Simulation summary

According to r2SCAN meta-GGA, Pd on the Hf site (Pd(Hf)) in ordered Hf₀.₅Zr₀.₅O₂ (P2₁) (chemically ordered alloy) has a nearest-neighbour Pd–O distance, charge state +1 of 1.98 Å, a distance of the Pd atom from the lattice site, charge +1 of 0.34 Å, a nearest-neighbour Pd–O distance, charge state -3 of 2.11 Å, a distance of the Pd atom from the lattice site, charge -3 of 0.45 Å, a nearest-neighbour Pd–O distance, charge state -4 of 2.05 Å and a distance of the Pd atom from the lattice site, charge -4 of 1.18 Å.
At the DD-RSH-CAM level, Pd on the Pb site (Pd(Pb)) in ordered PbZr₀.₅Ti₀.₅O₃ (R3m) (lattice site of multiplicity 3 and Wyckoff letter a, bonded to 9 O, bond lengths averaging 2.77 Å) shows a nearest-neighbour Pd–O distance, charge state +2 of 1.98 Å, a distance of the Pd atom from the lattice site, charge +2 of 1.96 Å, a nearest-neighbour Pd–O distance, charge state +1 of 1.99 Å, a distance of the Pd atom from the lattice site, charge +1 of 1.70 Å, a nearest-neighbour Pd–O distance, charge state 0 of 2.01 Å and a distance of the Pd atom from the lattice site, charge 0 of 1.49 Å.